Computed values

We ran HISS on V_O with 2 Al replacing 2 adjacent Hf near the a-HfO₂/a-In₂O₃ interface (0.0 Å into the amorphous HfO2 from interface 1) (remark: one site in one model; the defect moves or rebonds away from this site; a nearby site is lower; a lower state of another sort isn't counted; the same calculation in HSE06 missed its lab check) and found that its ε(+2/0) − E_VBM, a-In₂O₃ is 2.28 eV.